Simulation summary

| compound | symmetry | system | functional | remark | density of states within about 0.4 eV of the Fermi level [states/eV per atom] |
|---|---|---|---|---|---|
| Ga2CuInO4 | P-1, No. 2 | N_{O} (site 2 of 4), 1 in every 16 substituted | r2SCAN+rVV10 | - | 0.111 |
| Ba2Nb5O9 | P4/mmm | Sb substituting for Nb (5-fold site), 1 in 10 | r²SCAN | - | 0.206 |
| RhIrBaO6 | P312, No. 149 | Li_{i}^×, cell size N_atoms = 27 | vdW-DF3-opt1 | doubtful: the average over energy may be far from the value at the Fermi level itself, and can even change the other way | 0.707 |
| Zr4Mo4CN7 | Pm | neutral N vacancy (site 1 of 7), 32-atom cell | HSE | - | 0.289 |